| formula | symmetry | system | functional | work function [eV] | measured |
|---|---|---|---|---|---|
| In2Ni3Sb2 | - | slab cut parallel to the (001) plane, slab thickness of about 10 Å, surface indexed in the ordered cell | PBE | 4.45 | - |
| gamma-MoC(11-20) surface | P-6m2 | 4.4 Å thick film | PBEsol | 4.09 | MoC (phase not stated): work function 3.8 eV |